LAK on r2SCAN geometries predicts that a Ga atom (bonded to 4 O; 3.63 Å from the defect) at an O vacancy (charge +2; the missing O was bonded to 1 In, 1 Ga and 2 Zn; nearest metals Zn at 1.9 Å, Ga at 2.4 Å, Zn at 2.5 Å, In at 2.6 Å and Ga at 3.4 Å) in amorphous-phase InGaZnO4 (remark: such values missed their lab check; a learned potential made the glass; includes a lasting rearrangement of the glass) has a ⁷¹Ga C_Q of 17.2 MHz.
r2SCAN meta-GGA predicts that a Ga atom (bonded to 6 O at 1.89 to 2.23 Å) in amorphous-phase Ga2O3 (quenched structure 2, no defects) (remark: such values missed their lab check; a learned potential made the glass) has a ⁷¹Ga C_Q of 17.2 MHz and a ηQ of 0.78.
LAK on r2SCAN geometries predicts that a Ga atom (neighbours O at 1.83, 1.87 and 1.89 Å; H at 1.60 Å; nearest metal Ga at 3.14 Å; 1.6 Å from the defect) at interstitial H (charge -1; as H on metal; nearest metals Ga at 1.6 Å, In at 2.1 Å, Ga at 2.9 Å, Ga at 3.3 Å and Ga at 3.7 Å) in amorphous In-Ga-Zn oxide (In:Ga:Zn = 2:1:1) (remark: such values missed their lab check; a learned potential made the glass; usually not the lowest form at this charge; includes a lasting rearrangement of the glass) has a ⁷¹Ga C_Q of -14.4 MHz and a ηQ of 0.15.
LAK on r2SCAN geometries gives a Ga atom (bonded to 5 O; 3.46 Å from the defect) at interstitial H (charge -1; as a hydroxyl; nearest metals Zn at 2.3 Å, Ga at 2.4 Å, Ga at 2.4 Å, In at 2.8 Å and In at 3.2 Å) in amorphous In-Ga-Zn oxide (In:Ga:Zn = 1:3:2) (remark: such values missed their lab check; a learned potential made the glass; metals trap two of the electrons, and in HSE06 such forms are almost never as stable as charge +1; includes a lasting rearrangement of the glass) a ⁷¹Ga C_Q of 9.5 MHz.